Calculated properties

Formula; Case; Method; Remark; Total cross section for ionization by electron impact at 50 eV [Å²]; Total cross section for ionization by electron impact at 70 eV [Å²]; Total cross section for ionization by electron impact at 100 eV [Å²]; Total cross section for ionization by electron impact at 200 eV [Å²]; Total cross section for ionization by electron impact at 500 eV [Å²]; Total cross section for ionization by electron impact at 1000 eV [Å²]
gaseous GeEt; name: ethylgermanium; binary-encounter-Bethe (BEB) theory on G0W0 levels//ωB97X-D3(BJ); not checked against measurements; 10.6; 10.6; 9.86; 7.36; 4.12; 2.45
gaseous TaCl3(NEtMe); name: trichloro(ethylmethylamido)tantalum; binary-encounter-Bethe (BEB) theory on G0W0 levels//ωB97X-D3(BJ); not checked against measurements; 25.3; 26.5; 25.5; 19.8; 11.5; 6.90
gaseous SiCl(NMe2)2; name: chlorobis(dimethylamido)silicon; binary-encounter-Bethe (BEB) theory on G0W0 levels//ωB97X-D3(BJ); not checked against measurements; 22.9; 23.9; 23.1; 18.0; 10.4; 6.27
gaseous ZrCl(OH); name: chloro(hydroxo)zirconium; binary-encounter-Bethe (BEB) theory on G0W0 levels//ωB97X-D3(BJ); "not checked against measurements; a ground state's spin is unsure"; 11.1; 11.4; 10.9; 8.48; 4.93; 2.98
gaseous Al(PH3); name: (phosphine)aluminium; binary-encounter-Bethe (BEB) theory on G0W0 levels//ωB97X-D3(BJ); not checked against measurements; 10.6; 9.99; 8.84; 6.16; 3.28; 1.91
gaseous Co(acac)(C2H4); name: (acetylacetonato)(ethylene)cobalt; binary-encounter-Bethe (BEB) theory on G0W0 levels//ωB97X-D3(BJ); not checked against measurements; 23.5; 25.4; 25.4; 21.3; 13.2; 8.19
gaseous AlH(NHMe); name: hydrido(methylamido)aluminium; binary-encounter-Bethe (BEB) theory on G0W0 levels//ωB97X-D3(BJ); not checked against measurements; 9.49; 9.66; 9.11; 6.94; 3.95; 2.36
gaseous Co(MeCp)(CO); name: carbonyl(methylcyclopentadienyl)cobalt; binary-encounter-Bethe (BEB) theory on G0W0 levels//ωB97X-D3(BJ); not checked against measurements; 20.0; 21.6; 21.6; 18.1; 11.2; 6.97
gaseous GeH2(PMe3); name: dihydrido(trimethylphosphine)germanium; binary-encounter-Bethe (BEB) theory on G0W0 levels//ωB97X-D3(BJ); not checked against measurements; 18.5; 18.7; 17.5; 13.1; 7.35; 4.37
gaseous Ni(CO)(CNMe); name: carbonyl(methyl isocyanide)nickel; binary-encounter-Bethe (BEB) theory on G0W0 levels//ωB97X-D3(BJ); not checked against measurements; 14.0; 15.3; 15.6; 13.6; 8.90; 5.68
gaseous IrCp(CO)(PH3); name: carbonyl(cyclopentadienyl)(phosphine)iridium; binary-encounter-Bethe (BEB) theory on G0W0 levels//ωB97X-D3(BJ); not checked against measurements; 27.0; 28.1; 27.1; 21.3; 12.4; 7.53
gaseous PH(NEtMe)2; name: bis(ethylmethylamino)phosphine; binary-encounter-Bethe (BEB) theory on Hartree-Fock orbitals with an ωB97M-V threshold; not checked against measurements; 22.6; 24.1; 23.5; 18.6; 10.9; 6.57
gaseous Y(EtCp)3; name: tris(ethylcyclopentadienyl)yttrium; binary-encounter-Bethe (BEB) theory on G0W0 levels//ωB97X-D3(BJ); not checked against measurements; 57.5; 60.0; 57.7; 45.0; 26.1; 15.7
gaseous CaS; name: calcium monosulfide; binary-encounter-Bethe (BEB) theory on G0W0 levels//ωB97X-D3(BJ); not checked against measurements; 13.6; 12.5; 10.8; 7.32; 3.81; 2.20
gaseous 4-MeC6H4NH2; name: 4-methylaniline; binary-encounter-Bethe (BEB) theory on G0W0 levels//ωB97X-D3(BJ); not checked against measurements; 19.1; 20.1; 19.4; 15.3; 8.91; 5.39
gaseous Cu(acac)(NCMe); name: (acetonitrile)(acetylacetonato)copper; binary-encounter-Bethe (BEB) theory on G0W0 levels//ωB97X-D3(BJ); not checked against measurements; 25.6; 27.7; 27.8; 23.4; 14.7; 9.23
gaseous Os(OH); name: hydroxoosmium; binary-encounter-Bethe (BEB) theory on G0W0 levels//ωB97X-D3(BJ); not checked against measurements; 9.28; 9.52; 9.17; 7.29; 4.33; 2.64
gaseous Ru(C6H6)(chd); name: (benzene)(1,3-cyclohexadiene)ruthenium; binary-encounter-Bethe (BEB) theory on G0W0 levels//ωB97X-D3(BJ); not checked against measurements; 37.8; 39.3; 37.8; 29.6; 17.2; 10.4
gaseous GaMe(SiMe3); name: methyl(trimethylsilyl)gallium; binary-encounter-Bethe (BEB) theory on G0W0 levels//ωB97X-D3(BJ); not checked against measurements; 20.2; 20.8; 19.8; 15.3; 8.99; 5.50
gaseous GeMe2(NMe2); name: (dimethylamido)dimethylgermanium; binary-encounter-Bethe (BEB) theory on G0W0 levels//ωB97X-D3(BJ); not checked against measurements; 18.6; 19.3; 18.5; 14.3; 8.20; 4.92
gaseous HfClBr2; name: dibromochlorohafnium; binary-encounter-Bethe (BEB) theory on G0W0 levels//ωB97X-D3(BJ); not checked against measurements; 16.0; 16.2; 15.2; 11.5; 6.48; 3.87
gaseous LaCp2(SiH3); name: bis(cyclopentadienyl)(silyl)lanthanum; binary-encounter-Bethe (BEB) theory on G0W0 levels//ωB97X-D3(BJ); not checked against measurements; 35.2; 36.1; 34.2; 26.2; 15.0; 8.97
gaseous InMe(OMe); name: methoxo(methyl)indium; binary-encounter-Bethe (BEB) theory on G0W0 levels//ωB97X-D3(BJ); not checked against measurements; 12.3; 13.1; 12.8; 10.5; 6.37; 3.93
gaseous W(OH); name: hydroxotungsten; binary-encounter-Bethe (BEB) theory on G0W0 levels//ωB97X-D3(BJ); "not checked against measurements; a ground state's spin is unsure"; 9.09; 9.14; 8.64; 6.71; 3.92; 2.37